r²SCAN gives Ba₂F₂S₃V in Pnma an effective hole mass parallel to a of 16 m_0 and a m*_h,∥c of 33 m_0.
r2SCAN+rVV10 gives Ag₄Ba₃Bi₄ in Immm a NN Ag–Ag separation of 2.83 Å, a minimum silver–bismuth bond distance d_min of 2.93 Å and a minimum barium–bismuth bond distance d_min of 3.46 Å.
r²SCAN gives Cu₄YZr in Pmmm a lightness in the CIE L*a*b* color space of 83, a CIELAB a* of 4, a CIELAB b* of 18 and a chroma (C*_ab) of 18.
r²SCAN predicts that Ba₃O₉W₂ in R-3c has a hole effective mass in the ab plane of 5.9 m_0 and a m*_h,∥c of 4.0 m_0.